First-principles data

Formula; Functional; Remark; 0 K thermochemical limit for the reaction [eV]
gas-phase dissociative ionization e⁻ + Pt(MeCp)Me2 → Pt(MeCp)Me⁺ + CH3 + 2 e⁻; PBE0-D3(BJ)//ωB97X-D3(BJ); not checked against measurements; 9.29